Simulation summary

Q: What does PBEsol+DMFT give for Au incorporated on the Zn sublattice (site 1 of 2) in tetragonal Zn6Cr [I4/mmm] (1 in every 24 substituted)?
A: The maximum long-time d-shell magnetic moment in the paramagnetic phase is 1.935 μB and the instantaneous d-shell moment (maximum over sites) is 2.693 μB.

Task: estimate the PBEsol+DMFT result for hexagonal iron (Fe) [P6/mmm].
Answer: maximum long-time d-shell magnetic moment in the paramagnetic phase 0.618 μB, instantaneous d-shell moment (maximum over sites) 1.910 μB and quasiparticle mass renormalisation 1.840

Q: What does DFT (PBEsol) give for the (11-20) hexagonal Au2ScMgSi2 surface [P-6m2] (t_film = 6.3 Å)?
A: The work function φ is 4.3 eV.

Task: estimate the DFT (PBEsol) result for the (010) monoclinic V2Se3 surface [Cm] (t_film = 20.6 Å).
Answer: work function φ 4.7 eV